NbVSe5 (C2, No. 5) / HSE12s / volume per atom: 22 Å^3/atom